LDA gives a V_Nb^0 center (site 3 of 5) in FeNb14Pt in P4/mmm, No. 123 (calculated in a cell of 32 atoms) a density of states within about 0.4 eV of the Fermi energy of 0.891 states/eV per atom.
r2SCAN gives Ta substituting for Y in Y2Pd4InGe3 in C222 (1 in 6) a density of states within about 0.4 eV of the Fermi energy of 0.505 states/eV per atom.
r2SCAN predicts that Ba3Cu4P4 in P-3m1, No. 164 has a density of states within about 0.4 eV of the Fermi energy of 0.405 states/eV per atom.
HSE06 gives a neutral Bi vacancy in PtBi2Se in R-3m (28-atom cell) a density of states within about 0.4 eV of the Fermi energy of 0.405 states/eV per atom.
mBEEF predicts that a Mo_W center in beta-BW (1 in every 14 substituted) has a density of states within about 0.4 eV of the Fermi energy of 0.373 states/eV per atom.
HSE06 gives In substituting for Ru in B2 TiRu in Pm-3m (1 in 16) a density of states within about 0.4 eV of the Fermi energy of 0.192 states/eV per atom.
r2SCAN gives a neutral N vacancy (site 1 of 4) in Ti4NbCN4 in R3m (40-atom cell) a density of states within about 0.4 eV of the Fermi energy of 0.369 states/eV per atom.
PBEsol predicts that a V_Ga^0 center (4-fold site) in AlGa3La2Pd4 in P-4m2, No. 115 (calculated in a cell of 30 atoms) has a density of states within about 0.4 eV of the Fermi energy of 0.688 states/eV per atom.
TM gives a Nb_Sn center in fluorite-type PtSn2 (1 in every 16 substituted) a density of states within about 0.4 eV of the Fermi energy of 0.402 states/eV per atom.
HSEsol gives InPd2Yb2 in P4/mbm, No. 127 a density of states within about 0.4 eV of the Fermi energy of 0.373 states/eV per atom.
PBEsol predicts that a V_Si^0 center (next to 6 Ir and 3 Ti) in IrSiTi in P31m, No. 157 (calculated in a cell of 27 atoms) (remark: doubtful: the average over energy may be far from the value at the Fermi level itself, and can even change the other way) has a density of states within about 0.4 eV of the Fermi energy of 0.647 states/eV per atom.
HSE06 gives an As_P center (5-fold site) in MoP2 in Cmc21, No. 36 (with 6.25% arsenic) a density of states within about 0.4 eV of the Fermi energy of 0.120 states/eV per atom.
r2SCAN gives Pd substituting for Cu in AgCu4Bi in F-43m (1 in 16) a density of states within about 0.4 eV of the Fermi energy of 0.281 states/eV per atom.
mBEEF predicts that Al substituting for Ta in L12 TaCo3 in Pm-3m (1 in 8) has a density of states within about 0.4 eV of the Fermi energy of 0.725 states/eV per atom.
LDA predicts that Sr2Cu3Ga4Ge in P-4m2 has a density of states within about 0.4 eV of the Fermi energy of 0.401 states/eV per atom.
mBEEF gives a V_Pt^0 center (site 2 of 4) in HfPt9Sn2 in P4/mmm, No. 123 (calculated in a cell of 24 atoms) (remark: doubtful: the average over energy may be far from the value at the Fermi level itself, and can even change the other way) a density of states within about 0.4 eV of the Fermi energy of 0.322 states/eV per atom.